First-principles data

beta-Si<sub>3</sub>N<sub>4</sub>, Re<sub>Si</sub>, charge +2, spin 1/2, about Cs symmetry, nucleus: Re with 4 N at 1.84 to 1.87 Å, part of the defect and with the most spin / DD-PBE0 on HSE06 geometries (remark: transition-metal guests' couplings missed their lab check; the orbital term is left out, and may be large) / anisotropic ¹⁸⁷Re hyperfine constant b (A∥ = a + 2b) 196 MHz
gas-phase reaction Hf(NH<sub>2</sub>)<sub>2</sub>F<sub>2</sub> + NH<sub>3</sub> → Hf(NH<sub>2</sub>)<sub>3</sub>F + HF / ωB97X-D3(BJ) / Hf–N internuclear separation for the new bond in the first-listed product 2.04 angstrom / Mayer's bond order for the new hafnium-nitrogen bond in the first-listed product 1.09 / Hirshfeld atomic charge of hafnium in product 1 0.84 e / d(H–F) of the new bond in the second product 0.93 angstrom / Mayer bond index for the H-F bond formed in the second product 0.97
monoclinic ZrO<sub>2</sub>, (Al<sub>Zr</sub> + N<sub>O</sub>) complex, charge -1, spin 1/2, on the O site with 3 Zr at a mean 2.09 Å, about C1 symmetry, nucleus: Zr with 6 O at 2.05 to 2.31 Å and 1 N at 2.22 Å, 2.22 Å from the atom with the most spin / r²SCAN on HSE06 geometries (remark: this charge is never the stable one; the isotropic part lacks core polarization; in a test radical the isotropic part was over 25% off the all-electron value) / axial hyperfine parameter b of ⁹¹Zr (defined by A∥ = a + 2b) -0.53 MHz
wurtzite AlN [P63mc], Hf on Al's site next to Si on Al's site, charge -1, spin 1/2, about Cs symmetry, nucleus: Si with 3 N at 1.85 to 1.87 Å and 1 Hf at 2.58 Å, part of the defect, 2.58 Å from the atom with the most spin / HSE06 (remark: the isotropic part lacks core polarization) / isotropic ²⁹Si hyperfine parameter A<sub>iso</sub> 126 MHz / ²⁹Si anisotropic hyperfine parameter b (with A∥ = a + 2b) -10.8 MHz
amorphous SiO2 of low density, reaction Si-O + H2 → Si-H + H-O of one molecule with one Si-O bond, lowest found in a search over such bonds / rev-vdW-DF2 on r²SCAN+rVV10 geometries (remark: barely checked against measurements; the glass is a bond-switching model; probably about 0.2 eV too low, to judge by coupled cluster on molecules) / TS energy (relative to the isolated molecule and bare glass) 1.94 eV
gaseous Al(AsH3), name: (arsine)aluminium / G0W0@ωB97X-D3(BJ)//ωB97X-D3(BJ) (remark: not checked against measurements) / vertical ionization energy from occupied level 1 (counted from the HOMO, degenerate levels as one) 5.6 eV / vertical ionization energy from occupied level 2 (counted from the HOMO, degenerate levels as one) 8.5 eV / vertical ionization energy from occupied level 3 (counted from the HOMO, degenerate levels as one) 9.0 eV / vertical ionization energy from occupied level 4 (counted from the HOMO, degenerate levels as one) 12.1 eV / vertical ionization energy from occupied level 5 (counted from the HOMO, degenerate levels as one) 12.5 eV / vertical ionization energy from occupied level 6 (counted from the HOMO, degenerate levels as one) 13.5 eV
SiC [P6<sub>3</sub>mc, #186], substitutional Mo on the Si site at the Si-core 30° Shockley partial in the basal plane, 4H polytype, Burgers vector 1/3⟨1-100⟩, line along ⟨11-20⟩, glide plane (0001), core structure: glide set, with its core atoms paired along the line, one defect per 12.3 Å of line / HSE06 on r²SCAN geometries (remark: the same calculation in r2SCAN missed its lab check in Si) / E<sub>b</sub> to the dislocation (E<sub>b</sub> > 0 attractive), E<sub>F</sub> − E<sub>VBM</sub> = 0.72 eV 0.79 eV / E<sub>b</sub> to the dislocation (E<sub>b</sub> > 0 attractive), E<sub>F</sub> − E<sub>VBM</sub> = 2.96 eV 0.97 eV
HNMe2 adsorbed on bare tetragonal SrTiO3(001), TiO2-ended, coverage 0.83 × 10¹⁴ cm⁻², molecular state / r²SCAN+rVV10 (remark: the real surface's reconstruction is left out) / E<sub>def</sub>(surface) 0.15 eV / adsorbate deformation energy 0.03 eV / interaction energy of adsorbate and substrate frozen in their adsorbed geometries -1.73 eV / adsorption energy contribution from nonlocal vdW correlation -0.27 eV